Simulation summary

hydroxylated MgO(111) substrate with 13.1 × 10¹⁴ bridging OH groups/cm², surface Mg atom (bonded to 5 O, and to O of the adsorbate; 1.1 Å below the adsorbate-free surface's top heavy atom; one of 3 alike) beside reacted atomic O (turned into HO2 (with OH from the slab, on Mg)), adsorbed at an areal density of 1.09/nm² | HSE06 ΔSCF on r²SCAN+rVV10 geometries (remark: other products may be lower) | Mg 2p3/2 relative binding energy (substrate line set to zero): 0.12 eV